DFT results

DFT-PBEsol gives AsBrCaMg (space group Pmm2) (remark: doubtful: differences from other cells or methods may come from unequal k-meshes, smearings or other settings) a mean electronic relative permittivity of 5.456 and a long-wavelength refractive index (mean over directions) of 2.336. DFT-PBE gives thallium iodide (space group Pm-3m) (keeping the CsI lattice) a mean electronic relative permittivity of 5.130. As measured, unstrained TlI (Cmcm) has an electronic permittivity of 7.7 (square of refractive index, labelled sodium D line). DFT (LDA) gives ordered Sc0.5Al0.5N (space group P3m1) (ε_[11-20] = +2.4%, uniaxial) a mean electronic relative permittivity of 5.965. DFT-PBE predicts that Pb2Se3TeZn2 (space group Fmm2) (remark: doubtful) has a mean electronic relative permittivity of 9.500 and a long-wavelength refractive index (mean over directions) of 3.082. DFT-PBE predicts that zinc-blende aluminum phosphide has a mean electronic relative permittivity of 8.147, a long-wavelength refractive index (mean over directions) of 2.854 and a birefringence (extraordinary less ordinary index) of 0.000. Experimentally, it has an electronic permittivity of 7.5 (zinc-blende) and a refractive index of 3 (zincblende, 300 K). DFT-PBE predicts that rock-salt GaN (space group Fm-3m) has a mean electronic relative permittivity of 8.050, a long-wavelength refractive index (mean over directions) of 2.837 and a birefringence (extraordinary less ordinary index) of 0.000. When GaN (P63mc) is measured, the refractive index is 2.5 (298 K). When GaN (wurtzite, P63mc) is measured, the electronic permittivity is 5.35 (high-frequency). DFT-PBE gives rock-salt aluminum nitride ((111) in-plane biaxial strain of +2%) a mean electronic relative permittivity of 5.183, a long-wavelength refractive index (mean over directions) of 2.277 and a birefringence (extraordinary less ordinary index) of -0.032. In the lab, unstrained AlN (P63mc) shows an electronic permittivity of 4.6 and a refractive index of 2.19 (at 589 nm). DFT-PBE gives lead titanate (space group I4/mcm) a mean electronic relative permittivity of 8.540 and a long-wavelength refractive index (mean over directions) of 2.922. Measurements on PbTiO3 (P4mm) find an electronic permittivity of 6.25. Measurements on PbTiO3 (tetragonal, P4mm) find a refractive index of 2.75 (at 589 nm).